Simulation summary

DFT (r2SCAN) run on BaSrCaPd3O6 (Fmmm), no spin finished: density = 6.28 g/cc, cohesive energy = 4.81 eV per atom
DFT (r2SCAN) run on La3DyC8 (P4/mmm) finished: density = 5.72 g/cc, signed distance to the hull of all other phases (positive above) = 44 meV atom⁻¹, DOS at E_F = 0.31 per eV per atom
DFT (r2SCAN) run on Ce-Ni compound CeNi (#63) finished: density = 8.05 g/cc, signed distance to the hull of all other phases (positive above) = 123 meV atom⁻¹, cohesive energy = 4.58 eV per atom, DOS at E_F = 1.93 per eV per atom
r2SCAN+rVV10 run on antiperovskite SnCa3O finished: density = 3.83 g/cc, signed distance to the hull of all other phases (positive above) = -68 meV atom⁻¹, cohesive energy = 4.44 eV per atom